DFT results

transition-state theory on rev-vdW-DF2//r2SCAN+rVV10 (no better than guessing on published processes) predicts that the initial uptake of tricarbonyl(trimethylenemethane)ruthenium after the inhibitor (dimethylamino)trimethylsilane (100 Pa; a full layer wherever it stays) on bare Ru(0001) versus AlN(0001), with NH2 on three in four of the top Al atoms and NH3 on the rest (precursor at 10 Pa) (remark: this method missed its lab check on sticking probabilities; first steps on ideal surfaces, not a film's selectivity; this approach missed its lab check on selectivity; uptake on AlN may be too low; uptake on Ru(0001) is rough) has a log10(R_Ru(0001)/R_AlN) for uptake at 150 °C of 1.5, a log10(R_Ru(0001)/R_AlN) for uptake at 250 °C of 0.9 and a log10(R_Ru(0001)/R_AlN) for uptake at 350 °C of 0.4.